Simulation summary

NaAl(SeO4)2 (C2/m) | r2SCAN | gap slope with pressure 23.9 meV/GPa | calculated gap slope with log volume -0.84 eV | calculated least direct gap slope with log volume -1.05 eV | hydrostatic bulk modulus 35.1 GPa
C14H9CuNO5 (P2_1) | r²SCAN+rVV10 | volume 9.4 Å³/atom